Within DFT (r2SCAN), Ga3Sn (I4/mmm) is found to have a CIELAB lightness L* of 95, an a* of -1, a CIE b* of 0.00 and a C* value in CIELAB color space of 1.
Within DFT (r2SCAN), VFeCoNi (Pmmm) is found to have a CIELAB lightness L* of 85, an a* of -2, a CIE b* of 3 and a C* value in CIELAB color space of 4.
Within DFT (r2SCAN), BaPd5As2 (Immm) is found to have a CIELAB lightness L* of 72, an a* of -1, a CIE b* of 1 and a C* value in CIELAB color space of 2.
Sr2Mg4Sn3Bi (P-4m2) was studied in DFT (r2SCAN), where its CIELAB lightness L* equals 76, its a* equals -3, its CIE b* equals -8 and its C* value in CIELAB color space equals 8.
Mg2Cu5Zn (P4/mmm) was studied in DFT (r2SCAN), where its CIELAB lightness L* equals 89, its a* equals 9, its CIE b* equals 31 and its C* value in CIELAB color space equals 33.
Y4BCl5 (C2/m) was studied in r2SCAN+rVV10, where its CIELAB lightness L* equals 58, its a* equals -4, its CIE b* equals 9 and its C* value in CIELAB color space equals 10.
Within r2SCAN+rVV10, Pa2InSb3 (P-4m2) is found to have a CIELAB lightness L* of 77, an a* of 3, a CIE b* of 2 and a C* value in CIELAB color space of 3.
Within DFT (r2SCAN), LaPtCuGe2 (P4/nmm) is found to have a CIELAB lightness L* of 74, an a* of 0.00, a CIE b* of 6 and a C* value in CIELAB color space of 6.